At the DFT-PBE level, a (10-10) film of ZrN (about 8 Å thick) shows a WF of 3.41 eV.

According to PBE+D3(BJ), a sheet of ZnGa2S4 (space group R-3m) (2 layers) has a conduction-band effective mass of 0.19 mₑ.

According to DFT-PBE, Ta$_{5}$NbN$_{3}$ (space group Cm) (remark: doubtful: it includes the strain energy of another functional's geometry) has a ΔH$_{mix}$ relative to Nb$_{2}$N (P$\bar{3}$1m) and Ta$_{2}$N (P$\bar{3}$1m) of -3.353 meV/atom.

At the HSEsol level, the (001) surface of lead fluoride (space group P2$_{1}$2$_{1}$2$_{1}$) (16.1 Å slab) shows a computed energy band gap of 5.34 eV. When bulk PbF2 (phase not stated) is measured, the band gap is 5.8 eV (300 K).

At the PET-OMAD-S (machine-learned potential) level, PdSeS (space group Pca2$_{1}$) shows a min. optical phonon freq. at Γ (imag. as negative) of 28.10 cm^-1.

At the DFT-PBEsol level, the (110) surface of aluminum arsenide (8.0 Å slab) shows a mean nearest-neighbour (NN) spacing of 2.439 Å, a film thickness measured between the outermost atomic centers of 6.526 Å and a minimum atomic pair distance r$_{min}$ of 2.430 Å.

At the PET-OMat-S (machine-learned potential) level, the (11$\bar{2}$0) surface of MgZr (space group R$\bar{3}$m) (6.1 Å slab) shows a specific surface energy of 1.23 J/m².

According to DFT-PBEsol, indium monosulfide (space group I4/mcm) has a formation energy of -0.45 eV/atom. When InS (Pnnm) is measured, the formation enthalpy is -133.9 kJ/mol (298 K).

At the DFT-r2SCAN level, the (101) surface of CaCo$_{2}$As$_{2}$ (space group I4/mmm) (3.7 Å slab) shows a magnetic moment per atom of 0.44 Bohr magnetons per atom.

According to DFT-PBEsol, TaW2Si6 (space group C2/m) has a computed energy band gap of 0.00 eV.

At the DFT-r2SCAN level, the (001) surface of bcc Fe (space group Im-3m) (12.7 Å film) shows an average DOS within approximately ±0.2 eV of the Fermi level of 0.631 states/eV per atom, a spin polarisation near the Fermi level of -55.35 % and a max. atomic spin moment m$_{s}$ of 3.194 μB.

According to DFT-PBEsol, Mg$_{4}$ZnCdO$_{6}$ (space group Cm) has an atomic volume of 12.5 Å³ per atom.